Calculated properties

When near-interfacial V_O in an amorphous HfO2/In3GaZn2O8 bilayer, both layers amorphous (depth in a-In3GaZn2O8 = 6.4 Å, relative to interface 1) is calculated with HSE06 hybrid DFT (remark: one site in one model; a metastable level; the glass itself may hold the carrier; this method missed its lab check), the ε(+1/0) − E_VBM, a-In3GaZn2O8 is 1.93 eV.
When near-interfacial V_O in an amorphous Al2O3/In3GaZn2O8 bilayer, both layers amorphous (depth in a-In3GaZn2O8 = 2.6 Å, relative to interface 1) is calculated with HISS (remark: one site in one model; a metastable level in HSE06; the glass itself may hold the carrier; the same calculation in HSE06 missed its lab check), the ε(+1/0) − E_VBM, a-In3GaZn2O8 is 2.62 eV.